First-principles data

When a surface Ta atom (bonded to 5 N, and to In of the adsorbate; 0.6 Å below the adsorbate-free surface's top heavy atom) beside reacted InMe3 (split into CH3In (on Ta) and 2 × CH3 (on Ta)) on bare, distorted (100) surface of cubic TaN (adsorbed at a surface density of 0.65 × 10¹⁴ per cm²) is calculated with r²SCAN+rVV10 (remark: the thin slab distorts; the surface is metastable, as it has a lower form; other products may be lower), the shortest bond length Ta-N is 2.18 Å, the longest bond length Ta-N is 2.32 Å and the bond length Ta-In (to the adsorbate) is 2.83 Å.

When a Ta atom (bonded to 5 N, and to O of the surface) of intact adsorbed Ta(NMe2)5 on a-InGaZnO4 functionalized with OH at 6.9 groups/nm² (adsorbed at a surface density of 0.86 × 10¹⁴ per cm²) is calculated with r²SCAN+rVV10 (remark: one small patch, and a learned potential made the glass; the surface is metastable, as it has a lower form; at best metastable, as a reacted form is lower), the shortest bond length Ta-N is 2.00 Å, the longest bond length Ta-N is 2.35 Å, the bond length Ta-O (to the surface) is 2.11 Å and the height above the adsorbate-free surface's top heavy atom is 1.6 Å.

When a Ta atom (bonded to 5 N, and to O of the surface) of intact adsorbed Ta(NMe2)5 on Si(100)-(2×1), with one OH and one H on each dimer, and every OH on the same side of the row (coverage 0.85 per nm²) is calculated with r²SCAN+rVV10, the shortest bond length Ta-N is 1.98 Å, the longest bond length Ta-N is 2.14 Å, the bond length Ta-O (to the surface) is 2.55 Å and the height above the adsorbate-free surface's top heavy atom is 2.6 Å.